Calculated properties

At the r²SCAN+rVV10 level, a (001)-oriented ferroelectric PbTiO3 film (P4mm) sandwiched between short-circuited cobalt-terminated CoAl(001) electrodes (17 cation planes thick, ending in PbO, CsCl-type CoAl strained to fit the film, abrupt single-domain model, at the interface that the polarization points away from) (remark: not checked against measurements) shows an interface distance d from the film's terminal cations to the electrode's first atomic layer of 2.36 Å, a first-layer buckling of the electrode of 0.22 Å, a net charge of the nearer electrode half by Bader partitioning, normalised to interface area of 2.09 e/nm², a mean Bader charge q_Bader of the film's outermost O of -1.16 e and a maximum O–cation rumpling at the film's termination (positive for O outward) of 0.46 Å.

According to r²SCAN+rVV10, a P4mm PbTiO3(001) slab between two RuO2-terminated SrRuO3(001) electrodes held at the same potential (21 cation planes thick, ending in PbO, cubic perovskite SrRuO3 strained to fit the film, abrupt single-domain model, at the interface that the polarization points toward) (remark: not checked against measurements) has an interface distance d from the film's terminal cations to the electrode's first atomic layer of 1.69 Å, a first-layer buckling of the electrode of 0.13 Å, a net charge of the nearer electrode half by Bader partitioning, normalised to interface area of -3.03 e/nm², a mean Bader charge q_Bader of the film's outermost O of -1.16 e and a maximum O–cation rumpling at the film's termination (positive for O outward) of -0.34 Å.